DFT results

Q: What does r2SCAN+rVV10 give for a (0001)-cut slab of B4 (wurtzite, P63mc) AlN with 6 cationic layers and vacuum on both sides (2×2 surface unit cell (33 Å²) with 4 each of OH⁻ and H⁺ adsorbed on the positive and negative sides, respectively) (remark: not checked against measurements)?
A: The cation layer 1–2 spacing change vs. bulk (layer 1 at the positive polar face) is 17.1 %, the cation layer 2–3 spacing change vs. bulk (layer 1 at the positive polar face) is 0.9 %, the cation layer 3–4 spacing change vs. bulk (layer 1 at the positive polar face) is 1.4 %, the cation layer 4–5 spacing change vs. bulk (layer 1 at the positive polar face) is 1.3 % and the cation layer 5–6 spacing change vs. bulk (layer 1 at the positive polar face) is 1.6 %.

Task: estimate the r2SCAN+rVV10 result for a free-standing (201) film of 5 cation layers cut from antipolar orthorhombic (Pbca) ZrO2 (indexed on a 10.1 × 5.3 × 5.1 Å cell, bare) (remark: this method missed its lab check; it may have no barrier to the lower form; only metastable).
Answer: deviation of the cation interplanar spacing d_1,2 from its bulk value (planes indexed from the higher-vacuum-level surface) -22.3 %, deviation of the cation interplanar spacing d_2,3 from its bulk value (planes indexed from the higher-vacuum-level surface) 13.1 %, deviation of the cation interplanar spacing d_3,4 from its bulk value (planes indexed from the higher-vacuum-level surface) -2.9 % and deviation of the cation interplanar spacing d_4,5 from its bulk value (planes indexed from the higher-vacuum-level surface) -5.0 %

Q: What does r2SCAN+rVV10 give for a free-standing (0001) film of 4 cation layers cut from layered hexagonal (P63/mmc) GaN (indices based on a 3.3 × 3.3 × 4.7 Å unit cell, bare surfaces) (remark: this method missed its lab check)?
A: The deviation of the cation interplanar spacing d_1,2 from its bulk value (planes indexed from the higher-vacuum-level surface) is -4.2 %, the deviation of the cation interplanar spacing d_2,3 from its bulk value (planes indexed from the higher-vacuum-level surface) is 1.9 % and the deviation of the cation interplanar spacing d_3,4 from its bulk value (planes indexed from the higher-vacuum-level surface) is -4.2 %.

Task: estimate the r2SCAN+rVV10 result for an isolated slab with 8 metal-atom layers built from bulk ferroelectric Pca21 Hf0.5Zr0.5O2 in the (011) orientation (P ∥ c, alternating Hf/Zr planes, 2 × (OH⁻ on the P+ face, H⁺ on the P− face) adsorbed per 37 Å²) (remark: not checked against measurements).
Answer: cation layer 1–2 spacing change vs. bulk (layer 1 at the positive polar face) -14.3 %, cation layer 2–3 spacing change vs. bulk (layer 1 at the positive polar face) 3.0 %, cation layer 3–4 spacing change vs. bulk (layer 1 at the positive polar face) -4.3 %, cation layer 4–5 spacing change vs. bulk (layer 1 at the positive polar face) -4.3 %, cation layer 5–6 spacing change vs. bulk (layer 1 at the positive polar face) -3.9 % and cation layer 6–7 spacing change vs. bulk (layer 1 at the positive polar face) 0.9 %

Task: estimate the r2SCAN+rVV10 result for a free-standing (001) slab of tetragonal (P42/nmc) HfO2 with 6 cation layers (planes indexed using lattice constants 3.6, 3.6, 5.2 Å, after adsorption of 2 HF on each face of the 25 Å² cell) (remark: not checked against measurements; it may have no barrier to the lower form; only metastable).
Answer: bulk-referenced out-of-plane strain between cation planes 1 and 2 (labeled from the surface, two-face average) 7.1 %, bulk-referenced out-of-plane strain between cation planes 2 and 3 (labeled from the surface, two-face average) -1.6 % and bulk-referenced out-of-plane strain between cation planes 3 and 4 (labeled from the surface, two-face average) -1.5 %

Q: What does r2SCAN+rVV10 give for a free-standing (11-20) film of 6 cation layers cut from α (corundum, R-3c) Al2O3 (indexed on a 4.8 × 4.8 × 13.0 Å cell, with 2 × (O replaced by 2 F) on each face per 36 Å² cell) (remark: not checked against measurements)?
A: The bulk-referenced out-of-plane strain between cation planes 1 and 2 (labeled from the surface, two-face average) is 0.6 %, the bulk-referenced out-of-plane strain between cation planes 2 and 3 (labeled from the surface, two-face average) is 0.0 % and the bulk-referenced out-of-plane strain between cation planes 3 and 4 (labeled from the surface, two-face average) is 0.1 %.

Q: What does r2SCAN+rVV10 give for an isolated slab of 6 cation layers cleaved from bulk brookite TiO2 parallel to (001) (indices based on a 9.2 × 5.4 × 5.1 Å unit cell, bare surfaces) (remark: this method missed its lab check)?
A: The bulk-referenced out-of-plane strain between cation planes 1 and 2 (labeled from the surface, two-face average) is 9.1 %, the bulk-referenced out-of-plane strain between cation planes 2 and 3 (labeled from the surface, two-face average) is -0.5 % and the bulk-referenced out-of-plane strain between cation planes 3 and 4 (labeled from the surface, two-face average) is -0.2 %.

Q: What does r2SCAN+rVV10 give for a (0001)-cut slab of B4 (wurtzite, P63mc) ZnO with 7 cationic layers and vacuum on both sides (no adsorbates) (remark: this method missed its lab check)?
A: The cation layer 1–2 spacing change vs. bulk (layer 1 at the positive polar face) is -3.8 %, the cation layer 2–3 spacing change vs. bulk (layer 1 at the positive polar face) is -2.1 %, the cation layer 3–4 spacing change vs. bulk (layer 1 at the positive polar face) is -2.1 %, the cation layer 4–5 spacing change vs. bulk (layer 1 at the positive polar face) is -2.1 %, the cation layer 5–6 spacing change vs. bulk (layer 1 at the positive polar face) is -2.0 % and the cation layer 6–7 spacing change vs. bulk (layer 1 at the positive polar face) is -1.4 %.